DFT results

formula	case	method	remark	lower bound on log10 of the ratio of the uptake rate on bare Si to that on HfO2 at 400 °C	lower bound on log10 of the ratio of the uptake rate on bare Si to that on HfO2 at 500 °C	lower bound on log10 of the ratio of the uptake rate on bare Si to that on HfO2 at 600 °C	upper limit on the base-10 logarithm of the ratio of precursor uptake rates on bare silicon versus HfO2 at 400 °C	upper limit on the base-10 logarithm of the ratio of precursor uptake rates on bare silicon versus HfO2 at 500 °C	upper limit on the base-10 logarithm of the ratio of precursor uptake rates on bare silicon versus HfO2 at 600 °C
Si(100) (bare, buckled dimers, p(2×2)) vs. HfO2 (amorphous, 6.7 OH nm⁻²)	initial uptake of AsH3 with no inhibitor, precursor at 10 Pa	transition-state theory on optB88-vdW//r2SCAN+rVV10 (no better than guessing on published processes)	r2SCAN+rVV10 missed its lab check on sticking probabilities; first steps on ideal surfaces, not a film's selectivity; one patch of a glass that a learned potential made; the limits are for a further step that takes 1 s or no time; this approach missed its lab check on selectivity; uptake on HfO2 may be too low	4.9	2.6	0.9	15.4	14.5	13.0